First-principles data

Compound	Space group	Case	Theory	Remark	Result
amorphous In-Zn-O with In:Zn = 2:1	-	O atom (bonded to 4 In at 2.12 to 2.34 Å), quenched sample no. 6, free of defects	HSE06 on r2SCAN geometries	such values missed their lab check; a learned potential made the glass	C_Q (e²qQ/h) of ¹⁷O -2.32 MHz
the reaction Si3H8* → SiH3SiH2* + SiH3* on Si-terminated NiSi2(111) precovered with 15.6 Ni per nm²	-	1.15 nm² cell	optB88-vdW//rev-vdW-DF2	the same calculation in rev-vdW-DF2 missed its lab check on clean surfaces' barriers; the barrier may be far too high, as the path may not begin at the reactant's lowest pose; the saddle is mainly another motion than the bond's breaking	reverse activation energy relative to the separately adsorbed products 1.60 eV; apparent activation barrier, referenced to the gas-phase reactant -2.10 eV
reaction Ru(dmbd)(CO)3* → Ru(CO)3* + dmbd* on Al-terminated RuAl(100) precovered with 16.1 H per nm²	-	1.61 nm² cell, dmbd: 2,3-dimethylbutadiene	optB88-vdW//rev-vdW-DF2	the same calculation in rev-vdW-DF2 missed its lab check on clean surfaces' barriers; DFT didn't follow the whole path	activation energy (Ea) relative to the adsorbed reactant state 0.27 eV; apparent activation barrier, referenced to the gas-phase reactant -2.21 eV
amorphous In-Ga-O with In:Ga = 1:1	-	O atom (bonded to 2 In and 1 Ga; 3.18 Å from the defect) at interstitial H (charge -1; as H on metal; nearest metals In at 1.7 Å, Ga at 2.7 Å, In at 2.8 Å, Ga at 2.8 Å and Ga at 3.4 Å)	r2SCAN	such values missed their lab check; a learned potential made the glass; usually not the lowest form at this charge	C_Q (e²qQ/h) of ¹⁷O 5.82 MHz; electric-field-gradient (EFG) asymmetry η 0.51
clean ZrN(100) surface	-	ordered monolayer of the carboxylic acid C7H6O2 (R-COOH → RCOO* + ½ H2, R = phenyl), surface density 3.82 molecules per nm², 2 in each cell	rev-vdW-DF2	this kind of calculation missed its lab check; such tilts were far too large	mean polar angle of the tail axes w.r.t. the surface normal 0.0 deg
cubic ordered In0.25Al0.75As	#215	Au dopant on an In site (AuIn), atomically ordered alloy	HSE06	a lower state may be missing	most positive stable charge state 1 e
amorphous SiO2 surface with 4.1 OH groups per nm²	-	band of the Si-O stretch of OH bonded to Si (mixed with the antisymmetric Si-O stretch of OH bonded to Si; bend of OH bonded to Si; the higher in wavenumber of 2 such; one mode per cell), 1.5 nm² supercell	PBEsol	such values missed their lab check in r2SCAN+rVV10; one small patch, and a learned potential made the glass	ν̃_harm 1059 1/cm
normal spinel magnesium aluminium oxide	-	Ar at an interstitial site (Ar_i), each chemical potential set to the energy per atom of the pure element	r2SCAN with HSE06 band edges	not converged with the cell's size; a lower state may be missing; not checked against measurements	formation energy (EF = Eg/2) 9.00 eV; lowest-formation-energy charge state at midgap 0.00 e
gallium monophosphide	-	defect pair of a Si dopant on a Ga site and a Ga-site vacancy (SiGa–VGa), charge -2, atom: P with 1 Si at 2.22 Å and 2 Ga at 2.36 Å, 2.2 Å from the defect	HSE06 ΔSCF on r2SCAN geometries	such values missed their lab check, which had only other elements; one k-point can split like atoms by about 0.3 eV	P 2p XPS chemical shift relative to the defect-free host -0.89 eV
tetragonal SrTiO3	I4/mcm	Mg on Ti's site next to a vacancy of O, charge +1, spin 1/2, on the O site with 4 Sr and 2 Ti at a mean 2.49 Å, about C1 symmetry, nucleus: O with 2 Ti at 1.87 to 2.07 Å and 3 Sr at 2.60 to 3.04 Å, 2.69 Å from the atom with the most spin	r2SCAN on HSE06 geometries	this charge is never the stable one; some of the distortion may be the host's own	eQV_zz/h at the ¹⁷O nucleus -1.15 MHz; Voronoi spin population of the atom 0.023 electrons
CoCl2(10-14) carrying one additional CoCl2 formula unit	-	reaction Co* + 2 Cl* + 2 PEt3(g) → CoCl2(PEt3)2(g) at the added Co atom (originally bonded to 4 Cl), surface unit cell of 1.49 nm²	RPBE//r2SCAN+rVV10	not checked against measurements; another spin state is close in energy; its electronic state is in doubt	overall reaction energy per atom removed -1.69 eV
unsupported 5-cation-layer slab model of the (111) surface of cubic fluorite CeO2 (Fm-3m)	-	HF uptake: 5 per 51 Å² per face	r2SCAN+rVV10	not checked against measurements	σ_surf along the 7.67 Å cell vector (tension-positive convention) -1.44 N/m; tension-positive surface stress at right angles to the cell's 7.67 Å side -1.17 N/m; shear surface stress along the 7.67 Å cell edge (absolute value) 0.23 N/m
hydroxyl-covered monoclinic HfO2(001) with a bridging OH density of 7.6 × 10¹⁴ cm⁻²	-	surface Hf atom (bonded to 6 O, and to As of the adsorbate; 1.1 Å below the adsorbate-free surface's top heavy atom) beside intact adsorbed AsH3, θ = 0.95 nm⁻²	PBEsol ΔSCF on r2SCAN+rVV10 geometries	its lab check passed, but had no case like this; its calibration, in a metal, may not carry over; less sure for a transition metal in a compound	Hf 4f7/2 BE (vs. E_vac of the adsorbate-free surface, one-point calibration to experiment) 20.97 eV
H2F3⁻-induced splitting of the B–O bond in the borosilicate glass model B(OH)F-OSi(OH)3 under aqueous conditions	-	3 added explicit waters, c(etchant) = 1 mol/L, along the associative path	PBE0-D3(BJ)/SMD//B3LYP-D4	this method missed its lab check; rough, as its top isn't a saddle	ΔG‡(25 °C, largest rise from reactants or any earlier minimum, incl. off-path) 41.5 kJ/mol; log10 of the pseudo-first-order Eyring rate constant per bond in s⁻¹ at 25 °C and 1 mol/L etchant 5.5
HCN_ad on the Si-terminated (112) facet of tetragonal WSi2 in the presence of 14.5 preadsorbed silicon atoms per nm²	-	1.24 nm² surface supercell	rev-vdW-DF2	an adsorbed state may be short-lived; the search may have missed a lower arrangement of the layer	shortest C-Si distance (adsorbate C, surface Si) 1.96 angstrom; shortest N-Si distance (adsorbate N, surface Si) 1.76 angstrom; length of the C–H bond in the adsorbed state 1.11 angstrom; length of the C–N bond in the adsorbed state 1.27 angstrom
first transition state in the aqueous cleavage of the Si-Si bond of SiH(SiH3)2-SiH3 (a cluster model of silicon) by OH⁻	-	4 further explicit waters, etchant at 1 mol/L, associative path; at this point: Si-O forms	B3LYP-D4/C-PCM	-	Si–Si distance to the leaving group 2.343 angstrom; imaginary frequency magnitude 81 1/cm; Si···O distance for the bond being formed 2.126 angstrom; angle between the forming bond and the leaving-group bond 86 deg
Sb-doped CdTe (F-43m, 9.0×10²⁰ cm⁻³, 6.25% of Te sites substituted)	-	periodic dopant array, charge state q = 0, cell fixed to the undoped r2SCAN+rVV10 lattice, no SOC	r2SCAN	not checked against measurements	EV(doped) − EV(undoped) with the host cores aligned 0.220 eV; VBM spectral weight 84 %; VBM weight on Sb 17 %; ΔE_CBM (doped minus undoped, host cores aligned) 0.111 eV; conduction-band-edge spectral weight after doping 99 %; proportion of the CBM wavefunction residing on Sb 3.1 %
Mo(110) (clean)	-	band of the twist of NH2 bonded to Mo and N (mixed with the rock of NH2 bonded to Mo and N; one mode per cell) at the reacting site after the step N2H4 → NHNH2* + H* (N2H4 dissociates at a bond to H), 1.1 nm² supercell	r2SCAN+rVV10	such values missed their lab check in r2SCAN+rVV10; the product may have lower forms	ν̃_harm 1229 1/cm; ν̃_harm with H replaced by ²H 930 1/cm
ScBr3* → ScBr2* + Br* on Sc-precovered Al/Sc-terminated Al3Sc(111) (10.3 Sc/nm²)	-	1.16 nm² surface supercell	harmonic transition-state theory on optB88-vdW//rev-vdW-DF2	the same calculation in rev-vdW-DF2 missed its lab check on clean surfaces' barriers; an adsorbed state may be short-lived; it may split as it lands; may be too fast, as any rise to the separated fragments isn't counted	log10 of the forward rate coefficient in s⁻¹ at 200 °C 9.6; log10 of the forward rate coefficient in s⁻¹ at 300 °C 10.1; log10 of the forward rate coefficient in s⁻¹ at 400 °C 10.5
tetragonal ditungsten nitride	#141	Y dopant on a W site (YW)	PBEsol on r2SCAN geometries	not checked against measurements; the host's order may not be its lowest	heat of solution of yttrium (references: bulk Y and bulk W) -1.31 eV
chlorine at the coincidence-lattice interface between Ru(0001) and the N-terminated (000-1) face of wurtzite-structure AlN	-	one solute per 0.76 nm² of interface, lattice-matched at 4:3 surface cells with a 30° twist, mismatch strain of 0.5% and 0.5% taken up by AlN	r2SCAN	not checked against measurements; an idealized interface, with no sites tried inside the AlN	fracture-surface segregation energy of a solute in Ru, from a bulk substitutional site to the Ru fracture surface, negative if bound -6.35 eV
gaseous Mo(vtms)(CO)3	-	name: tricarbonyl(vinyltrimethylsilane)molybdenum	ωB97M-V//ωB97X-D3(BJ)	not checked against measurements	adiabatic electron affinity (rearranged anion) 1.24 eV
cubic aluminum monophosphide	-	Li dopant on an Al site (LiAl), dopant-favourable growth limit, (Δμ_Li, Δμ_Al) = (-1.19, -1.38) eV with respect to the elements	r2SCAN with HSE06 band edges	not checked against measurements	formation energy (charge -2, Fermi level at VBM) 4.61 eV
4H-carborundum	-	defect pair of a Mg dopant on a Si site and a Ti dopant on a Si site (MgSi–TiSi), 4H polytype, charge 0, spin 1, on the quasi-cubic site of Si and the quasi-cubic site of Si, about C1 symmetry, nucleus: Ti with 4 C at 1.91 to 2.03 Å, part of the defect, 4.98 Å from the atom with the most spin	DD-PBE0 on HSE06 geometries	not checked against measurements; the ground state is unsure; the sign means little, as η is near 1	nuclear quadrupole coupling constant CQ of ⁴⁷Ti -18.0 MHz
rutile tin(IV) oxide	-	defect pair of an Al dopant on a Sn site and a Nb dopant on a Sn site (AlSn–NbSn), charge +1, spin 1/2, about Cs symmetry, nucleus: O with 1 Al at 2.03 Å and 2 Sn at 2.22 to 2.25 Å, with the most spin	DD-PBE0 on HSE06 geometries	-	¹⁷O Fermi contact term -53.0 MHz; ¹⁷O dipolar hyperfine coupling T (A∥ = a_iso + 2T) -129 MHz; eQV_zz/h at the ¹⁷O nucleus -13.0 MHz; Voronoi spin population of the atom 0.873 electrons
amorphous In-Ga-Zn-O (In:Ga:Zn = 1:1:2)	-	O atom (bonded to 3 In and 1 Zn; 2.63 Å from the defect) at an O vacancy holding two H (charge 0; as two H on metals; the missing O was bonded to 1 In, 1 Ga and 2 Zn; nearest metals In at 2.1 Å, Zn at 2.1 Å, Zn at 2.1 Å, Ga at 2.5 Å and Zn at 3.4 Å)	HSE06 on r2SCAN geometries	such values missed their lab check; a learned potential made the glass	C_Q (e²qQ/h) of ¹⁷O 1.58 MHz
2H-MoS2 (P63/mmc) with Br on 1.56% of the S sites (5.8×10²⁰ cm⁻³)	-	bulk layered crystal, periodic array of neutral dopants, at the undoped r2SCAN+rVV10 lattice, site symmetry m, no spin-orbit coupling	LAK on r2SCAN+rVV10 geometries	not checked against measurements; another form is close in energy, and other methods may prefer it	change in energy on doping of the lowest component of the split majority-spin conduction band edge -0.474 eV; spectral weight (lowest level of the split CB edge, majority spin) 10 %; doping-induced shift of the second-lowest majority-spin CBM sublevel -0.056 eV; majority-spin spectral weight of the second-lowest split conduction-band-edge level 53 %; majority-spin ΔECB of the third-lowest split conduction band edge level on doping 0.068 eV; majority-spin spectral weight of the third-lowest split conduction-band-edge level 32 %
amorphous In-Zn-O with In:Zn = 1:5	-	Zn atom (bonded to 4 O; to 5 O without the defect; 2.38 Å from the defect) at an O vacancy holding one H (charge +1; as H on metal; the missing O was bonded to 1 In and 3 Zn; nearest metals Zn at 2.1 Å, Zn at 2.2 Å, Zn at 2.4 Å, In at 2.4 Å and Zn at 3.1 Å)	r2SCAN	not checked against measurements; a learned potential made the glass; without the cell's charged background, about 0.2 eV higher per unit of positive charge; with the core hole its sign may differ	initial-state Zn 1s core-level binding energy shift relative to the Zn average in the defect-free film 0.73 eV; Zn 1s binding energy shift without final-state effects, relative to the same atom in the absence of the defect 0.41 eV
amorphous In-Ga-Zn-O (In:Ga:Zn = 4:1:1)	-	O atom (bonded to 2 In and 1 Ga; 2.77 Å from the defect) at an O vacancy holding one H (charge +1; as H on metal; the missing O was bonded to 4 In; nearest metals In at 2.1 Å, In at 2.3 Å, In at 2.5 Å, In at 2.6 Å and Ga at 3.3 Å)	r2SCAN	such values missed their lab check; a learned potential made the glass	C_Q (e²qQ/h) of ¹⁷O 5.66 MHz; electric-field-gradient (EFG) asymmetry η 0.21
reaction cyclo[C(CH2CH3)CH2CH2CH2CH]* → cyclo[C(CH2CH3)CH2CH2CHCH]* + H* on Al-terminated NiAl(100)	-	-	optB88-vdW//rev-vdW-DF2	not checked against measurements	surface reaction energy ΔE, each adsorbate in its own cell -0.41 eV
hydroxylated hexagonal La2O3(0001) (rearranged, surface OH) with 3.3 HF/nm² adsorbed	-	removal of one surface atom as LaF3(g), surface unit cell of 1.20 nm²	HSE06//r2SCAN+rVV10	not checked against measurements; a rebuilt layer, which a real surface needn't reach; an upper bound	E_rem, lowest value among the sites found, any ligands sourced from the surface 4.64 eV
indium monophosphide	-	interstitial N diffusion, path: the lowest for long-range travel, charge +1	PBEsol	a change of spin could lower the barrier; a rival form or path lies close; the same calculation in r2SCAN missed its lab check	ΔP_min, lowest principal value of the transition-state elastic dipole tensor less the orientational average of the ground-state one (P > 0 for expansion) -4.4 eV; middle eigenvalue of ΔP = P_saddle − ⟨P_ground state⟩, with ⟨ ⟩ the average over orientations (positive for lattice expansion) -2.6 eV; ΔP_max, largest principal elastic dipole of the transition state after subtracting the orientation-averaged ground-state dipole (positive for dilatation of the crystal) 4.5 eV